crystal; system; theory; remark; minimum segregation energy over all sites, relative to a substitutional site in bulk W (negative if bound) [eV]
P at the symmetric Σ7 [-111] tilt grain boundary on the (321) plane in bcc W; one solute atom per 0.94 nm²; RPBE; the same calculation in r2SCAN missed its lab check; -2.33